r²SCAN gives Rh2CaB2 (Fddd) (r2SCAN-relaxed structure, a < b < c) a resistivity–mean free path product for transport along a, constant-λ approximation of 34.7 ×10⁻¹⁶ Ω m², a resistivity–mean free path product for transport along b, constant-λ approximation of 32.9 ×10⁻¹⁶ Ω m², a ρ₀λ product along c (constant mean free path approximation) of 63.5 ×10⁻¹⁶ Ω m² and a ρλ (constant λ, from direction-averaged σ) of 40.1 ×10⁻¹⁶ Ω m².
optB86b-vdW on r2SCAN geometries predicts that Ag migration by the vacancy mechanism in TiAl3 (I4/mmm) (on Al's site, paired with a vacancy of Al) (remark: not checked against measurements; activation energies built on it missed their lab check) has an in-plane migration barrier, (001) plane of 1.12 eV, an upper limit on the migration energy for diffusion in all three dimensions of 1.72 eV and a peak energy of the highest impurity–vacancy exchange step, measured from the most strongly bound impurity–vacancy pair of 1.12 eV.
rev-vdW-DF2 gives BN adsorbed on the (10-12) facet of TaSi2 with Si as the terminating layer a shortest B-Si distance (adsorbate B, surface Si) of 2.14 Å, a shortest B-Ta distance (adsorbate B, surface Ta) of 2.39 Å, a shortest N-Si distance (adsorbate N, surface Si) of 1.81 Å, a shortest N-Ta distance (adsorbate N, surface Ta) of 2.23 Å and an internal B-N bond length of the adsorbate of 1.42 Å.
r2SCAN on r2SCAN+rVV10 geometries predicts that a freestanding (011)-oriented ZrO2 thin film 8 cation layers thick, cut from the ferroelectric orthorhombic Pca2_1 phase (c as the polar axis, uptake of 3 HCl per surface in a 38 Å² cell) (remark: not checked against measurements; includes the effect of the field from its faces' net charge; it may have no barrier to the lower form; only metastable) has a slab energy in excess of the bulk crystal and free HCl at 0 K, divided by the total area of both surfaces of -0.010 J m-2 and a ΔE vs. bulk m-phase (P21/c) and free HCl at 0 K of 46.9 meV per cation.